DFT results

crystal  symmetry  case  functional  result
B2 In3 Rh6 Sn2  P6̄2m  -  HSEsol  D(E) averaged from about 0.4 eV below to about 0.4 eV above E_F 0.273 states/eV per atom
Nb3Si2  P4/mbm  Cr substituting for Nb (6-fold site), 1 in 18  PBEsol  D(E) averaged from about 0.4 eV below to about 0.4 eV above E_F 0.628 states/eV per atom; spin polarisation near the Fermi level 6.65 %; total spin magnetic moment of the cell 2.338 μ_B; largest single-site spin moment (m_max) 1.706 μ_B
Au7 In2 Sb2 Zn1  Fmmm  substitutional copper impurity at the gold site (6-fold site), 1 in 14  r2SCAN  D(E) averaged from about 0.4 eV below to about 0.4 eV above E_F 0.355 states/eV per atom
Sc2IrAl  Fm-3m  Hf substituting for Sc, 1 in 16  TPSS  D(E) averaged from about 0.4 eV below to about 0.4 eV above E_F 0.444 states/eV per atom